Within harmonic transition-state theory on r2SCAN+rVV10//rev-vdW-DF2, the reaction N2H4* → 2 NH2* on Mo(110) precovered with 2.9 (CH3)3CN per nm² (1.75 nm² cell) (remark: the same calculation in rev-vdW-DF2 missed its lab check on clean surfaces' barriers) is found to have a base-10 logarithm of the forward reaction rate constant in s⁻¹ at 200 °C of 9.9, a base-10 logarithm of the forward reaction rate constant in s⁻¹ at 300 °C of 10.5, a base-10 logarithm of the forward reaction rate constant in s⁻¹ at 400 °C of 10.9 and a 300 °C reverse rate constant per site at unit coverages, log10(k/s⁻¹) of -16.4.
the elementary step SiI* → I* + Si* on the (110) surface of CoSi2 terminated by both Co and Si was studied in harmonic transition-state theory on RPBE//rev-vdW-DF2, where its base-10 logarithm of the forward reaction rate constant in s⁻¹ at 200 °C equals 5.1, its base-10 logarithm of the forward reaction rate constant in s⁻¹ at 300 °C equals 6.4, its base-10 logarithm of the forward reaction rate constant in s⁻¹ at 400 °C equals 7.3 and its 300 °C reverse rate constant per site at unit coverages, log10(k/s⁻¹) equals 9.1.
Within harmonic transition-state theory on r2SCAN+rVV10//rev-vdW-DF2, *BHCl2 → *BHCl + *Cl over Rh(100) (remark: the same calculation in rev-vdW-DF2 missed its lab check on barriers; further bonds break past the saddle) is found to have a base-10 logarithm of the forward reaction rate constant in s⁻¹ at 200 °C of 12.7, a base-10 logarithm of the forward reaction rate constant in s⁻¹ at 300 °C of 12.7, a base-10 logarithm of the forward reaction rate constant in s⁻¹ at 400 °C of 12.7, a 300 °C reverse rate constant per site at unit coverages, log10(k/s⁻¹) of 6.8 and a log10 of the reactive sticking coefficient at 300 °C of 0.0.
Within harmonic transition-state theory on r2SCAN+rVV10//rev-vdW-DF2, the reaction Ti(CH3)Cl3* → Ti(CH2)Cl3* + H* on Si-terminated C54-TiSi2(111) precovered with 8.8 CH3 per nm² (1.36 nm² cell) (remark: the same calculation in rev-vdW-DF2 missed its lab check on clean surfaces' barriers; the surface itself rearranges; an adsorbed state may be short-lived; it may split as it lands; the layer rearranges into a higher form than its reference, and a lower one may exist; may include a further rebuilding of the surface; may be too fast, as any rise to the separated fragments isn't counted) is found to have a base-10 logarithm of the forward reaction rate constant in s⁻¹ at 200 °C of -10.4, a base-10 logarithm of the forward reaction rate constant in s⁻¹ at 300 °C of -6.8 and a base-10 logarithm of the forward reaction rate constant in s⁻¹ at 400 °C of -4.2.